| crystal | space group | system | method | remark | result |
|---|---|---|---|---|---|
| quartz (SiO₂) | P3₂21, No. 154 | V_O, charge +1, spin 1/2, about C1 symmetry, nucleus: O with 2 Si at 1.61 Å, 3.58 Å from the atom with the most spin | DD-PBE0 on HSE06 geometries | this charge is never the stable one | ¹⁷O isotropic hyperfine coupling constant -3.08 MHz; b(¹⁷O) in A∥ = a + 2b -0.65 MHz; ¹⁷O nuclear quadrupole coupling e²Qq/h -5.50 MHz; Voronoi spin population of the atom 0.010 electrons |
| monoclinic HfO₂ | - | W_Hf, charge -1, spin 3/2, about C1 symmetry, nucleus: O with 2 Hf at 2.03 to 2.11 Å and 1 W at 2.11 Å, 2.11 Å from the atom with the most spin | r2SCAN on HSE06 geometries | in a test radical the isotropic part was over 25% off the all-electron value | ¹⁷O isotropic hyperfine coupling constant -1.16 MHz; b(¹⁷O) in A∥ = a + 2b 1.16 MHz |